According to HISS, TaNbCN (space group R3m) has a near-Fermi-level density of states (DOS, window half-width ≈ 0.2 eV) of 0.204 states/eV per atom and a mean Fermi velocity ⟨vF⟩ of 10.40 10⁵ m/s.

At the WC level, B20 nickel monosilicide (space group No. 198) shows a near-Fermi-level density of states (DOS, window half-width ≈ 0.2 eV) of 0.336 states/eV per atom.

According to r2SCAN-L, Ti2TaSi3 (space group Pmmm) has a near-Fermi-level density of states (DOS, window half-width ≈ 0.2 eV) of 0.629 states/eV per atom.

According to DFT (PBEsol), In2PtPd (space group No. 225) (lattice fixed to that of PdNiIn2) has a near-Fermi-level density of states (DOS, window half-width ≈ 0.2 eV) of 0.312 states/eV per atom and a mean Fermi velocity ⟨vF⟩ of 10.99 10⁵ m/s.